* MgAl2Te4 (space group I-4): DFT (r2SCAN) formation enthalpy -0.72 eV per atom
* Sr16Zn16BBi32 (space group P4/mmm), no spin: r2SCAN+rVV10 formation enthalpy -0.48 eV per atom
* Ag24PtP7Te32 (space group P1, triclinic): r2SCAN+rVV10 formation enthalpy 0.03 eV per atom
* CaRh3Ge2 (space group P6/mmm, hexagonal): DFT (r2SCAN) formation enthalpy -0.76 eV per atom
* KLuZnSe3 (space group Cmcm, orthorhombic): DFT (r2SCAN) formation enthalpy -1.59 eV per atom
* CuInTe2 (space group I-42d): HSEsol formation enthalpy -0.40 eV per atom [experiment: formation enthalpy = -107.1 kJ/mol, or -0.2775 eV/atom]
* rock-salt RbBr (space group Fm-3m): DFT (r2SCAN) formation enthalpy -1.99 eV per atom [experiment: formation enthalpy = -389 kJ/mol, or -2.02 eV/atom (298 K)]
* ScGa7N8 (space group Cm, monoclinic): r2SCAN+rVV10 formation enthalpy -0.83 eV per atom
* RbClF (space group I4/mmm, tetragonal): r2SCAN+rVV10 formation enthalpy -2.06 eV per atom
* CdZn2S3 (space group Cmc2_1, orthorhombic): DFT (r2SCAN) formation enthalpy -0.92 eV per atom
* CoAl2O4 (space group Fd-3m): r2SCANh formation enthalpy -2.84 eV per atom [experiment: formation enthalpy = -1946.8 kJ/mol (cubic, 298 K)]
* ScGeSe3 (space group Cmc2_1, orthorhombic): r2SCAN+rVV10 formation enthalpy -1.03 eV per atom